First-principles data

Fe3Pt2Co5 [P4/mmm] | PBEsol+DMFT | largest lasting magnetic moment of any d shell in the paramagnetic regime 2.358 μB | max. d-shell μ_inst 2.643 μB